Calculated properties

With r2SCAN meta-GGA, we obtain for orthorhombic LaYIr₂Zn in Pmmn, orthorhombic (at p = 6 GPa) a longest Ir bond length in the first coordination shell of 3.044 Å and a volumetric strain of -4.504 %. Calculations on Co$_{3}$Ir$_{3}$Mo$_{2}$ in Pm (+1% uniaxial strain along [100]) with r2SCAN meta-GGA yield a longest Ir bond length in the first coordination shell of 2.798 Å and an avg. transverse strain ε$_{T}$ of -0.263 %. With r2SCAN meta-GGA, we obtain for CoIrNb$_{2}$ in Pmn2$_{1}$ a longest Ir bond length in the first coordination shell of 3.414 Å. Calculations on Fe3Ir3Co8 in Cmmm with DFT (PBEsol) yield a longest Ir bond length in the first coordination shell of 2.626 Å. With DFT (PBEsol), we obtain for Co$_{6}$IrPtSi$_{4}$ in Pm (-0.5% biaxial strain in the (001) plane) a longest Ir bond length in the first coordination shell of 2.713 Å and a perpendicular strain ε$_{⊥}$ along the (001) normal of 0.549 %. Calculations on MoIr in Pnma (-3% uniaxial strain along [001]) with r2SCAN meta-GGA yield a longest Ir bond length in the first coordination shell of 2.810 Å and an avg. transverse strain ε$_{T}$ of 0.886 %. Calculations on Ir$_{7}$Nb$_{5}$ in Pmm2 (+1.2% biaxial strain in the (001) plane) with r2SCAN meta-GGA yield a longest Ir bond length in the first coordination shell of 2.952 Å and a perpendicular strain ε$_{⊥}$ along the (001) normal of -0.954 %. With HSE06 hybrid DFT, we obtain for AuIrS$_{4}$ in P2/m (+2.25% biaxial strain in the (001) plane) a longest Ir bond length in the first coordination shell of 2.396 Å and a perpendicular strain ε$_{⊥}$ along the (001) normal of -0.695 %. Calculations on IrRhSi$_{2}$ in P2$_{1}$/m (+0.5% biaxial strain in the (010) plane) with r2SCAN meta-GGA yield a longest Ir bond length in the first coordination shell of 3.133 Å and a perpendicular strain ε$_{⊥}$ along the (010) normal of -0.765 %. With DFT (PBEsol), we obtain for Co$_{2}$Ir$_{3}$W in C2/m (-1.5% uniaxial strain along [001]) a longest Ir bond length in the first coordination shell of 2.740 Å and an avg. transverse strain ε$_{T}$ of 0.540 %. Calculations on CaMg2Ir in Cmcm (-1% biaxial strain in the (001) plane) with r2SCAN meta-GGA yield a longest Ir bond length in the first coordination shell of 3.008 Å and a perpendicular strain ε$_{⊥}$ along the (001) normal of 0.811 %. With DFT (PBEsol), we obtain for Ge$_{2}$IrMn$_{2}$Sc$_{3}$Sn in Amm2 (+4.5% uniaxial strain along [010]) a longest Ir bond length in the first coordination shell of 2.844 Å and an avg. transverse strain ε$_{T}$ of -1.098 %. With r2SCAN meta-GGA, we obtain for Hf$_{2}$IrO$_{8}$Ti in C2/m (-1.5% biaxial strain in the (001) plane) a longest Ir bond length in the first coordination shell of 2.043 Å and a perpendicular strain ε$_{⊥}$ along the (001) normal of 2.004 %. Calculations on Ga$_{2}$IrO$_{6}$ in Pnnm (+1% uniaxial strain along [100]) with r2SCAN meta-GGA yield a longest Ir bond length in the first coordination shell of 1.954 Å and an avg. transverse strain ε$_{T}$ of -0.209 %. Calculations on Ir$_{2}$Ta in Cmmm (-3% uniaxial strain along [100]) with r2SCAN meta-GGA yield a longest Ir bond length in the first coordination shell of 2.922 Å and an avg. transverse strain ε$_{T}$ of 1.074 %. With r2SCAN meta-GGA, we obtain for CoGa$_{4}$IrSc$_{2}$ in Amm2 a longest Ir bond length in the first coordination shell of 2.893 Å. Calculations on IrF$_{4}$ (iridium tetrafluoride) in Fdd2 (+0.5% biaxial strain in the (100) plane) with r2SCAN meta-GGA yield a longest Ir bond length in the first coordination shell of 2.022 Å and a perpendicular strain ε$_{⊥}$ along the (100) normal of -0.502 %. With DFT (PBEsol), we obtain for Co$_{4}$Ir$_{2}$MoW in Amm2 (-1% biaxial strain in the (001) plane) a longest Ir bond length in the first coordination shell of 2.700 Å and a perpendicular strain ε$_{⊥}$ along the (001) normal of 0.778 %. With r2SCAN meta-GGA, we obtain for Hf$_{2}$Ir$_{3}$Ni$_{3}$ in Pmmm (-0.75% biaxial strain in the (010) plane) a longest Ir bond length in the first coordination shell of 2.730 Å and a perpendicular strain ε$_{⊥}$ along the (010) normal of 0.722 %. With r2SCAN meta-GGA, we obtain for BaIr$_{2}$Tl$_{5}$ in Immm a longest Ir bond length in the first coordination shell of 2.916 Å. With r2SCAN meta-GGA, we obtain for Ca2IrGaO6 in C2/m (-0.75% biaxial strain in the (010) plane) a longest Ir bond length in the first coordination shell of 1.973 Å and a perpendicular strain ε$_{⊥}$ along the (010) normal of 0.706 %. Calculations on CaIrPb2 in Cmcm (+2% biaxial strain in the (001) plane) with r2SCAN meta-GGA yield a longest Ir bond length in the first coordination shell of 3.359 Å and a perpendicular strain ε$_{⊥}$ along the (001) normal of -2.652 %. Calculations on AlCa$_{2}$Ir$_{2}$ in Immm (-1.5% uniaxial strain along [001]) with r2SCAN meta-GGA yield a longest Ir bond length in the first coordination shell of 2.611 Å and an avg. transverse strain ε$_{T}$ of 0.295 %. With r2SCAN meta-GGA, we obtain for Co$_{3}$Ir$_{2}$Si$_{5}$ in C2/m (+0.8% uniaxial strain along [100]) a longest Ir bond length in the first coordination shell of 2.828 Å and an avg. transverse strain ε$_{T}$ of -0.322 %. With HSE06 hybrid DFT, we obtain for IrSbP in P21/c (+1.6% biaxial strain in the (001) plane) a longest Ir bond length in the first coordination shell of 2.827 Å and a perpendicular strain ε$_{⊥}$ along the (001) normal of -0.782 %. With DFT (PBEsol), we obtain for CoIr$_{3}$Ru$_{2}$ in Amm2 (+1% uniaxial strain along [100]) a longest Ir bond length in the first coordination shell of 2.746 Å and an avg. transverse strain ε$_{T}$ of -0.247 %.